* Pca2_1 HfO2 (001) slab in vacuum (6 cation layers), polar axis [001], 1×2 slab with 2 OH⁻ added to the positively poled face and 2 H⁺ to the negatively poled face, 1 Hf replaced by Ba and 1 O removed per 52 Å² cell, Ba in the outermost cation layer of the negatively poled face: PBEsol on r2SCAN+rVV10 geometries (remark: not checked against measurements) solution energy (taking up rock-salt BaO and giving off monoclinic HfO2) -2.177 eV per Ba